DFT results

Q: What does EAM (force field) give for hcp Co (under uniaxial strain of +2% in the [0001] direction, other dimensions fixed)?
A: The strain energy is 4.563 meV atom⁻¹ and the uniaxial tensile stress (negative in compression) is 6.287 GPa.

Q: What does PBEsol+U give for ZrGeO4 in I-4m2?
A: The m_e* is 0.62 m_e.

Q: What does PBE give for perovskite FeKF3 (remark: not the ground state)?
A: The magnetic moment is 0.00 μ_B/atom.

Q: What does optB88-vdW give for Sb2Sr2CaFe2O8 in I4/mmm (remark: doubtful: the average over energy may be far from the value at the Fermi level itself, and can even change the other way)?
A: The density of states N(E) averaged over approximately E_F ± 0.4 eV is 0.300 states/eV per atom and the spin polarization ratio near the Fermi energy is -49.79 %.

Q: What does GFN1-xTB (tight binding) give for Ge2Si in P3m1?
A: The V/N is 23.5 Å3/atom.

Task: estimate the PBEsol result for ZrBaPI in R3m (-2.4% isotropic strain within the (10-10) plane) (remark: doubtful).
Answer: density of states N(E) averaged over approximately E_F ± 0.2 eV 0.334 states/eV per atom

Q: What does SevenNet-l3i5 (machine-learned potential) give for SnSi2Ge3 in P3m1 (-1% uniaxial deformation along [0001])?
A: The V/N is 24.1 Å3/atom.

Task: estimate the vdW-DF-cx result for Pb2AuZr in P4/nmm.
Answer: V/N 23.2 Å3/atom

Task: estimate the PBE result for HfZr2TaN4 in P4mm (on the lattice of HfZr2VN4).
Answer: density of states N(E) averaged over approximately E_F ± 0.2 eV 0.335 states/eV per atom

Task: estimate the LDA result for InGaS2 in I222.
Answer: formation energy -0.59 eV per atom

Q: What does PBEsol give for Na3As in P63/mmc?
A: The lowest optical phonon frequency at Γ (imaginary shown as negative) is 60.00 cm-1.

Task: estimate the PBE result for Cu2SrO3 in Cmmm (-3% isotropic strain within the (001) plane) (remark: doubtful).
Answer: mean in-plane stress σ_∥ (positive = tensile) -13.01 GPa

Q: What does RPBE+D3 give for AlB3As4 in P-43m ((001) biaxial strain, ε_∥ = -4.5%, ε_⊥ = 0)?
A: The directional harmonic mean hole mass ⟨1/m_h*⟩⁻¹ is 0.239 m_e, the strain energy is 58.02 meV atom⁻¹ and the mean in-plane stress σ_∥ (positive = tensile) is -14.00 GPa.

Q: What does r2SCAN give for ordered Sn0.5Ge0.5S2 in Cmmm?
A: The density of states N(E) averaged over approximately E_F ± 0.2 eV is 0.099 states/eV per atom.

Q: What does PBEsol give for SnCd3S2Te2 in P4/mmm (P = 0.5 GPa)?
A: The V/N is 24.4 Å3/atom.

Q: What does PBEsol give for NiKNaF4 in I4mm (+1.2% isotropic strain within the (001) plane)?
A: The a-axis lattice constant is 4.004 Å, the lattice parameter c is 12.28 Å, the theoretical density is 3.320 g/cc, the mean nearest-neighbor separation is 2.104 Å, the min. Na–1NN distance is 2.388 Å and the d_max from Na to its first coordination shell is 2.838 Å.

Task: estimate the rigid-ion Morse (force field) result for Zn5MgO6 in P3m1 (+0.8% isotropic strain within the (10-10) plane).
Answer: strain energy 0.701 meV atom⁻¹ and mean in-plane stress σ_∥ (positive = tensile) 1.212 GPa

Task: estimate the PBEsol result for a 2D form of MoSSe.
Answer: IP 5.62 eV

Q: What does PBE give for HfC in P63mc?
A: The V/N is 15.7 Å3/atom.

Q: What does r2SCAN give for ordered Sn0.2Si0.3Ge0.5 in Imm2 (under uniaxial strain of +3% in the [010] direction, other dimensions fixed)?
A: The mean nearest-neighbor separation is 2.477 Å, the min. Si–1NN distance is 2.439 Å and the d_max from Si to its first coordination shell is 2.456 Å.

Q: What does LDA give for wurtzite MgO (using the ZnO cell parameters)?
A: The B_0 is 136 GPa.
Experiment gives unstrained MgO (periclase, Fm-3m) a bulk modulus of 163 GPa.

Task: estimate the PBE result for HfZrSn2O8 in Pmmm.
Answer: lowest optical phonon frequency at Γ (imaginary shown as negative) 64.00 cm-1

Q: What does GW (G0W0@LDA) give for GaAlN2 in P3m1 (-2.4% biaxial strain in the (0001) plane, other dimensions held)?
A: The computed minimum direct band gap is 4.436 eV.

Task: estimate the r2SCAN result for Al2LuYO6 in P-3m1.
Answer: directional harmonic mean hole mass ⟨1/m_h*⟩⁻¹ 1.274 m_e